{"formula": "Zr₃Ag₃Sn₂", "sg": "P4mm", "xc": "LDA", "density of states within about 0.4 eV of the Fermi energy [states/eV per atom]": 0.463}